## NbAu₂Zn₃(101) slab (space group No. 123), 11.1 Å thick film
DFT (r2SCAN) results
WF: 4.67 eV

## MgHfTi₂O₇ (space group No. 5)
DD-RSH-CAM results
theoretical largest energy gap near the Fermi level: 7.422 eV
theoretical energy gap between occupied and unoccupied states: 7.422 eV